Computed values

A Ga atom (bonded to 4 O; 3.74 Å from the defect) at an O vacancy with one H 3.6 Å away (charge -1; as H on metal; the missing O was bonded to 3 In and 1 Ga; the metals nearest to the vacant site are Ga at 1.3 Å, In at 1.7 Å, In at 2.6 Å, In at 2.6 Å and In at 3.7 Å) in a-InGaO (In:Ga = 3:1) was studied in r2SCAN (remark: not checked against measurements; a learned potential made the glass; metals trap two of the electrons, and in HSE06 such forms are almost never as stable as charge +1; without the cell's charged background, about 0.2 eV higher per unit of positive charge; with the core hole its sign may differ), where its initial-state Ga 1s binding-energy shift (relative to its element's mean in the defect-free film) equals 0.48 eV and its initial-state Ga 1s binding-energy shift (relative to the same atom without the defect) equals 0.21 eV.

An O atom (of a hydroxyl; neighbours Zn at 2.07 Å (which has 4 O), In at 2.14 Å (5 O); H at 0.994 Å; 0.99 Å from the defect) at interstitial H (charge -1; as a hydroxyl; nearest metals Zn at 2.5 Å, In at 2.6 Å, In at 2.9 Å, In at 2.9 Å and In at 3.0 Å) in amorphous In-Zn oxide (In:Zn = 5:1) was studied in r2SCAN (remark: such values missed their lab check; a learned potential made the glass; it may ionize in a larger cell; metals trap two of the electrons, and in HSE06 such forms are almost never as stable as charge +1), where its quadrupole coupling C_Q of ¹⁷O equals 5.91 MHz and its field-gradient asymmetry η equals 0.72.

A C atom (bonded to 2 H and 2 C; one of 2 alike) of intact adsorbed Ru(EtCp)2 on fluorine-terminated m-HfO2(001) with a bridging F density of 7.6 nm⁻² (adsorbed at an areal density of 0.95/nm²) was studied in r2SCAN+rVV10 (remark: one of several forms of this termination; the surface is metastable, as it has a lower form), where its shortest bond length C-H equals 1.09 Å, its longest bond length C-H equals 1.10 Å, its shortest bond length C-C equals 1.49 Å, its longest bond length C-C equals 1.52 Å and its height above the adsorbate-free surface's top heavy atom equals 3.1 Å.

Within rev-vdW-DF2//r2SCAN+rVV10, NO on unpassivated Cu2O(111) (0.81 intact molecules per nm²) (remark: not checked against measurements; distant slab atoms move, so it may depend on the cell's size; the surface is metastable, as it has a lower form) is found to have an adsorption energy (negative if bound) of -1.24 eV.

A complex of an interstitial N atom and a Cl atom occupying a C lattice site in 4H-SiC [P63mc, No. 186] (4H polytype, charge -1, spin 1/2, on the hexagonal site of C, about Cs symmetry, nucleus: Si with 4 C at 1.84 to 1.90 Å and 1 Si at 2.51 Å, 2.51 Å from the atom with the most spin, mean of 2 alike) was studied in DD-PBE0 on HSE06 geometries, where its net spin on the atom (in its Voronoi cell) equals 0.043 electrons.

Within PBEsol, C diffusion along the Σ7 (0001) twist grain boundary in hcp Ru (remark: the same calculation in r2SCAN missed its lab check) is found to have an activation energy including any defect formation (along [3-1-20]) of 2.04 eV, an activation energy including any defect formation (along [-15-40]) of 2.04 eV, an activation energy in the easiest direction minus the bulk's of 0.46 eV and an activation energy in the easiest direction minus the bulk's, plus the segregation energy of -0.89 eV.

Within r2SCAN on HSE06 geometries, a Hg atom occupying a Ge lattice site in rutile GeO2 [P42/mnm, No. 136] (charge 0, spin 1, about D2h symmetry, nucleus: O with 3 Ge at 1.87 to 1.89 Å, 4.37 Å from the atom with the most spin, mean of 2 alike) (remark: in a test radical the isotropic part was over 25% off the all-electron value) is found to have an isotropic ¹⁷O hyperfine coupling a of -8.08 MHz and an axial ¹⁷O hyperfine coupling b (A∥ = a + 2b) of -2.74 MHz.

Within RPBE + harmonic transition-state theory on rescaled r2SCAN geometries and vibrations, B migration by the interstitial mechanism in PtAl2 [Fm-3m] (at rest B takes a site of Pt and pushes that atom out, under 1 bar each of B2H6 and H2, as if the solution stayed dilute and no compound formed) (remark: not checked against measurements; the lowest interstitial has a host atom off its site, which may take a high barrier to reach; in the undisturbed crystal it would dissolve less, bind to vacancies much more strongly and perhaps move faster; reaching this path from the most stable site may cost more) is found to have a log10 of the permeability in atoms/(m s) (100 °C) of -7.1 and a log10 of the permeability in atoms/(m s) (400 °C) of 8.7.

substitutional N on an O site with added F near the amorphous SiO2/amorphous InGaZnO4 interface (3.0 Å deep in a-InGaZnO4, measured from interface 1) was studied in HSE06 (remark: one site in one model; its depth differs with its charge), where its net spin moment (charge state -1) equals 1 μB and its largest Hirshfeld spin of one atom, on N (charge state -1) equals 0.58 μB.

N at a subsurface interstitial site of W(100) (1.2 N atoms/nm², lowest-energy site 2.15–4.3 Å below the surface) was studied in rev-vdW-DF2, where its largest displacement of a host atom equals 0.34 Å and its strain energy of the host lattice equals 1.60 eV.

A Bi atom occupying an Y lattice site in cubic Y2O3 [Ia-3, No. 206] (Y site with 6 O ligands, mean bond length 2.28 Å, net spin moment 0 μB when the charge is 0 and 1 μB when it is -1) was studied in HISS (remark: one charge is never the lowest (negative U); the host also self-traps holes; such values missed their lab check), where its vertical emission energy if radiative (hole capture at charge -1) equals 3.95 eV.

Within RPBE//rev-vdW-DF2, Ir(cyclo[C(CH2)CHCHCHCH])(chd) adsorbed on Ir(100) (chd: 1,3-cyclohexadiene) (remark: the same calculation in rev-vdW-DF2 missed its lab check; an adsorbate's ring lies on the surface, and has nearly left its metal) is found to have a formation energy (against Ir(s), CH4(g) and H2(g)) of 12.67 eV.

The band of the Zn-O stretch of OH bonded to Zn (mixed with the Zn-O stretch of O bonded to Si and Zn; motion of the slab's own bonds; one mode per cell) at the reacting site before the step Zn-O-H* + Hf(NMe2)4 → Zn-O-Hf(NMe2)3* + HNMe2 (earlier: ZnMe2 binds at O-H and loses Me as CH4, then H2O replaces the grafted group's Me with OH, releasing CH4) on α-cristobalite SiO2(101) with 4.9 single silanols per nm² (1.6 nm² cell) was studied in r2SCAN+rVV10 (remark: less sure, as it couples to atoms that were held), where its share of the named motion in the band equals 52 %.

an O dangling bond (backed by one Al and one H) with Cl in place of the O near the interface of amorphous Al2O3 on monolayer WSe2 (0.8 Å deep in a-Al2O3, measured from interface 2) was studied in r2SCAN+rVV10 (remark: one site in one model; not checked against measurements), where its passivation reaction energy (negative if exothermic) exchanging atoms with Cl2 molecules and O2 molecules (Fermi level at mid-gap of monolayer WSe2) equals 0.99 eV.

A Cd atom occupying a Ba lattice site in rhombohedral TiBaO3 was studied in HSE06 (remark: the carriers may be the host's own; a charge may not be stable; the host's gap is unsure), where its transition level above valence band (+4/+2) equals 0.72 eV, its transition level below conduction band (+4/+2) equals 3.44 eV, its transition level above valence band (+2/0) equals 0.97 eV and its transition level below conduction band (+2/0) equals 3.19 eV.

A complex of a Zr atom occupying a La lattice site and a Hf atom occupying a La lattice site in A-La2O3 (most favourable atomic arrangement for each defect charge) was studied in HSE06 (remark: not checked against measurements), where its lowest principal value of the elastic dipole (positive if it expands the crystal) (charge +2, Fermi level at the valence band top) equals -17.2 eV, its middle principal value of the elastic dipole (positive if it expands the crystal) (charge +2, Fermi level at the valence band top) equals -10.6 eV and its highest principal value of the elastic dipole (positive if it expands the crystal) (charge +2, Fermi level at the valence band top) equals -1.1 eV.

Within r2SCAN, a Zn atom (bonded to 4 O; 2.93 Å from the defect) at an O vacancy holding one H (charge +1; as H on metal; the missing O was bonded to 4 Zn; nearest metals Zn at 1.6 Å, Zn at 2.0 Å, Zn at 2.1 Å, Zn at 2.9 Å and Zn at 3.5 Å) in a-GaZnO (Ga:Zn = 1:5) (remark: such values missed their lab check; a learned potential made the glass) is found to have a quadrupole coupling C_Q of ⁶⁷Zn of 23.3 MHz and a field-gradient asymmetry η of 0.46.

The C_i-N_i defect pair in Co [Fm-3m, No. 225] (supercell: 108 sites, separation: 4.32 Å, shared host neighbors: none, Co neighbors: 6 for C, 6 for N) was studied in r2SCAN (remark: not checked against measurements; r2SCAN overstates cobalt's moment), where its binding energy (positive if they attract) equals 0.049 eV.

CH2CCH* dissociation to CH2* + CHC* on NiAl(100)-Al was studied in r2SCAN+rVV10//rev-vdW-DF2 (remark: not checked against measurements), where its reaction energy (each species adsorbed separately) equals 0.31 eV.

Within ωB97X-D3(BJ), the gas-phase reaction Rh(Me-amd)(CO)2 + CH3 → Rh(CH3NC(CH2)NCH3)(CO)2 + CH4 (Me-amd: N,N'-dimethylacetamidinate) is found to have an activation entropy at 298 K and 1 bar (from separated reactants, doublet path) of -148.0 J/(mol K) and a zero-point contribution to the activation enthalpy (from separated reactants, doublet path) of -1.4 kJ/mol.

An O atom (bonded to 2 Ga and 1 Zn; 3.94 Å from the defect) at interstitial H (charge +1; as a hydroxyl; nearest metals Ga at 2.4 Å, Zn at 2.5 Å, Ga at 2.6 Å, Ga at 3.0 Å and Ga at 3.1 Å) in a-GaZnO (Ga:Zn = 2:1) was studied in r2SCAN (remark: not checked against measurements; a learned potential made the glass; without the cell's charged background, about 0.2 eV higher per unit of positive charge; with the core hole its sign may differ), where its initial-state O 1s binding-energy shift (relative to its element's mean in the defect-free film) equals -0.02 eV and its initial-state O 1s binding-energy shift (relative to the same atom without the defect) equals -0.02 eV.

Within r2SCAN+rVV10 on rescaled r2SCAN geometries, Ar trapped at a vacancy of Ta in Ta2N [P-31m] (Ar next to 4 N and 5 Ta) (remark: not checked against measurements; the lowest interstitial has a host atom off its site, which may take a high barrier to reach; in the undisturbed crystal it would dissolve less, bind to vacancies more strongly and perhaps move faster) is found to have a binding energy of interstitial Ar to the vacancy (positive if they attract, without zero-point energy) of 6.48 eV and a binding energy of interstitial Ar to the vacancy (positive if they attract, with zero-point energy from r2SCAN) of 6.49 eV.

A surface Si atom (bonded to 4 N; 0.5 Å below the adsorbate-free surface's top heavy atom) beside reacted CHF3 (split into CHF (on N) and 2 × F (on Si)) on bare β-Si3N4(0001) (coverage 0.67 per nm²) was studied in PBEsol ΔSCF on r2SCAN+rVV10 geometries (remark: its lab check passed, but had no case like this; the surface is metastable, as it has a lower form; other products may be lower; less sure, as electrons probably drifted into a level that the hole pulls down), where its core-level Si 2p3/2 binding energy (from the vacuum level of the adsorbate-free surface, calibrated to one measured line) equals 108.02 eV and its core-level Si 2p3/2 binding-energy shift (relative to the substrate's own line) equals 1.30 eV.

a free-standing (010) film of 6 cation layers cut from polar orthorhombic (Pca21) Hf0.5Zr0.5O2 (polar axis c, Hf and Zr in alternate planes, at -1.5% biaxial strain, bare) was studied in r2SCAN+rVV10 (remark: not checked against measurements; it may have no barrier to the lower form; only metastable), where its surface stress along the cell's 4.99 Å edge (positive if tensile) equals -1.44 N/m, its surface stress perpendicular to the cell's 4.99 Å edge (positive if tensile) equals 1.72 N/m and its magnitude of the shear surface stress along the cell's 4.99 Å edge equals 0.10 N/m.